Calculated properties

| Compound | Symmetry | Method | Remark | Result |
|---|---|---|---|---|
| tetragonal AgCuIn$_2$S$_4$ | I$\bar{4}$ | r2SCAN | - | centroid of the Ag-projected phonon DOS 70 cm^-1; centroid of the Cu-projected phonon DOS 106 cm^-1; centroid of the In-projected phonon DOS 122 cm^-1; centroid of the S-projected phonon DOS 255 cm^-1 |
| hexagonal GdTa$_7$O$_{19}$ | P$\bar{6}$c2 | r2SCAN and HSE06 | signs depend on the cell's orientation | piezoelectric charge coefficient d22 1.6 pC/N |